First-principles data

| Formula | Case | Functional | Remark | Core-level C 1s binding-energy shift (relative to C bonded to 3 H and C in gaseous SiMe3(OEt)) [eV] | Initial-state part of the C 1s shift (relative to C bonded to 3 H and C in gaseous SiMe3(OEt)) [eV] | Final-state (screening) part of the C 1s shift (relative to C bonded to 3 H and C in gaseous SiMe3(OEt)) [eV] |
|---|---|---|---|---|---|---|
| α-cristobalite SiO2(101) with 4.9 single silanols per nm² | C atom (in C4H11OSi; bonded to 3 H and C) of the adsorbed product of the step O-H* + SiMe3(OEt) → O-SiMe2(OEt)* + CH4, coverage 0.61 per nm² | r²SCAN ΔSCF on r²SCAN+rVV10 geometries | not checked against measurements; the product may have lower forms | 0.22 | 0.92 | -0.70 |